| crystal | space group | case | functional | result |
|---|---|---|---|---|
| Ta3B2 | P4/mbm | - | r²SCAN | surface energy of the lowest termination of the easiest face at the B-rich limit 3.37 J/m² |
| Nb5B6 (niobium boride) | Cmmm | rich: B | r²SCAN | surface energy of the lowest termination of the easiest face at the B-rich limit 2.90 J/m²; work function of the lowest termination of the easiest face at the B-rich limit 5.37 eV |
| Ta5B6 (tantalum boride) | Cmmm | - | r²SCAN | surface energy of the lowest termination of the easiest face at the B-rich limit 2.94 J/m²; work function of the lowest termination of the easiest face at the B-rich limit 4.37 eV |
| V3B2 (vanadium boride) | P4/mbm | - | r²SCAN | surface energy of the lowest termination of the easiest face at the B-rich limit 3.49 J/m²; work function of the lowest termination of the easiest face at the B-rich limit 4.52 eV |